Calculated properties

Crystal, Case, Theory, Remark, Stable charge state at EF = VBM of β-Ga2O3 [e], Most stable charge state q with Fermi level at the conduction-band minimum of β-Ga2O3 [e]
O vacancy with 2 H atoms added near the interface between amorphous Al2O3 and β-Ga2O3(-201), "3.3 Å deep, β-Ga2O3 side of interface 1", HSE06 hybrid DFT, one site in one model; shallow levels aren't counted; the passivant doesn't stay bonded at the defect; includes a wider rearrangement of the stack; its depth differs with its charge, 4, 0.00
W on Ga's site near the interface of amorphous SiO2 on β-Ga2O3(-201), "2.6 Å deep, β-Ga2O3 side of interface 1", r2SCAN meta-GGA, one site in one model; shallow levels aren't counted, 3, 1